Simulation summary

We ran r2SCAN on Sc2Rh5InB2 (P4/mbm) and found that its occupation n_3d per Sc atom is 1.7, its occupied Sc 3d band centre relative to E_F is -2.65 eV, its occupation n_4d per Rh atom is 8.3, its occupied Rh 4d band centre relative to E_F is -3.02 eV, its occupation n_5s per In atom is 1.0 and its occupied In 5s band centre relative to E_F is -6.71 eV.